- magnesium at the coherent interface between Rh(111) and Ru(0001), areal solute density 1/0.75 nm⁻², commensurate 1:1 surface cells, θ = 0°, ε(Ru) = -0.6%, -0.6%: DFT-PBEsol (remark: the same calculation in r2SCAN missed its lab check; an idealized interface, with no sites tried inside the Ru; the conductor would break within itself first) Rice-Wang ΔW_sep per solute, solute retained on the cleaved Rh surface (< 0 embrittling) -0.78 eV
- clean TiN(100) slab, N atom (in C3H8N; bonded to 2 C, and to Ti of the surface) of the adsorbed product of the step Zr(NEtMe)4 → Zr(NEtMe)3* + NEtMe*, coverage = 0.86/nm2: r²SCAN on r²SCAN+rVV10 geometries (remark: the product may have lower forms) initial-state Bader charge of N (no core hole) -1.24 e
- the reaction AlH2* + CuCl* → AlH2Cl* + Cu* on Al/Cu-terminated θ-CuAl2(101): RPBE//rev-vdW-DF2 (remark: this method puts whole depositions too far uphill) reaction energy for separately adsorbed reactants and products -0.38 eV
- 6-atom zinc cluster on an unsupported MoS2 monolayer with one out of 16 upper-layer S atoms missing, lowest-lying isomer found, unreacted with the support: HSE06+D3(BJ)//r²SCAN+rVV10 (remark: the same calculation in r2SCAN+rVV10 missed its lab check; each separated part has a vacancy of its own; a larger cell may hold a lower, longer shape) island binding energy per atom with respect to well-separated adatoms (> 0 if bound) -0.53 eV, E_4 + E_2 − E_N (adsorbed clusters, N the total number of atoms) -0.80 eV
- amorphous oxide of In and Zn in the atomic ratio 1:2, In atom (with a share of the trapped electrons; neighbours O at 2.21, 2.24, 2.31 and 2.33 Å; nearest metal In at 3.16 Å; 3.2 Å from the defect) at interstitial H (charge -1; as a hydroxyl; nearest metals Zn at 2.2 Å, Zn at 2.4 Å, Zn at 2.5 Å, Zn at 2.5 Å and Zn at 2.6 Å): LAK ΔSCF on r²SCAN geometries (remark: not checked against measurements; a learned potential made the glass; it may ionize in a larger cell; metals trap two of the electrons, and in HSE06 such forms are almost never as stable as charge +1; includes a lasting rearrangement of the glass; without the cell's charged background, about 0.2 eV higher per unit of positive charge) core-electron binding energy shift ΔCEBE of In 3d from the In mean in the defect-free film -0.62 eV
- monoclinic Ga2O3, (Li_Ga–N_O) defect complex, charge +2, at a 3-fold site of O and a 4-fold site of Ga, C1 symmetry, local vibrational mode: the 3rd highest of 3: DFT-r2SCAN (remark: its lab check passed, but had no case like this; may lie within the host's longitudinal optical band) mode frequency (harmonic) 826 1/cm, vibrational wavenumber in the harmonic approximation using a cell with 80 sites and a single k point 835 1/cm, harmonic frequency with ⁶Li replacing ⁷Li at the defect's Li site 838 1/cm
- amorphous InGaZnO4 with a low mass density of 4.75 g cm⁻³, Zn atom (bonded to 4 O; to 3 O without the defect; 2.58 Å from the defect) at interstitial H (charge +1; as a hydroxyl; nearest metals Ga at 2.4 Å, Zn at 2.6 Å, In at 2.7 Å, Ga at 3.2 Å and Zn at 3.3 Å): DFT-r2SCAN (remark: not checked against measurements; a learned potential made the glass; includes a lasting rearrangement of the glass; without the cell's charged background, about 0.2 eV higher per unit of positive charge; with the core hole its sign may differ) initial-state Zn 1s core-level shift (CLS) from the mean Zn binding energy in the defect-free film 0.01 eV, Zn 1s BE shift (initial state only, same atom, defective minus pristine) -0.80 eV
- ligand-exchange pathway from ZrH2F2 + SiH4 to ZrH3F + SiH3F in the gas phase: ωB97X-D3(BJ) ΔS‡ (298 K, 1 bar, singlet path, vs. separated reactants) -144.3 J/(mol K), ΔZPE‡ (singlet, relative to separated reactants) 9.8 kJ mol⁻¹
- gas-phase protolysis NbCp(CO)4 + HCOOH → Nb(HCOO)(CO)4 + CpH: r²SCAN-D4//ωB97X-D3(BJ) (remark: the same calculation in ωB97M-V missed its lab check on activation energies) H(TS) − H(separated reactants) at 298 K on the singlet (S = 0) surface 119.7 kJ mol⁻¹
- Cu in Fm-3m, bismuth replacing copper at the 60-degree (1/2)⟨110⟩ dislocation, b = 1/2⟨110⟩, ξ ∥ ⟨110⟩, (111) glide plane, defect repeated periodically every 7.6 Å along the line: DFT-PBEsol Bi nearest-neighbour distance at the dislocation core 2.61 Å, Löwdin atomic charge of Bi at the dislocation core -0.74 e, core-centre distance of the minimum-energy site 3.5 Å, Voronoi excess volume of its most favourable core site before segregation 5.9 %
- ZrSi2 in Cmcm, C49 structure, axes c < a < b, in tension along [100], other stresses relaxed: DFT-r2SCAN (remark: past the first instability in r2SCAN) lateral strain normal to both the tensile axis and [010] at 25% elongation -4.8 %
- SiH4 adsorbate on Ni/Si-terminated NiSi(111) with a preadsorbed iPr-amd density of 1.3 nm⁻², 1.54 nm² cell, iPr-amd: N,N'-diisopropylacetamidinate: rev-vdW-DF2 (remark: this method missed its lab check on clean surfaces; an adsorbed state may be short-lived; the clean surface's cell may differ in width) change in adsorbate binding energy from the clean surface (positive = weakened, negative = strengthened) -0.06 eV